We ran MACE-MPA-0 (machine-learned potential) on a substitutional In impurity at the Si site (InSi) in Mo6GaSi [Pm-3] (1 out of 4) and found that its substitution energy is 1.8 eV.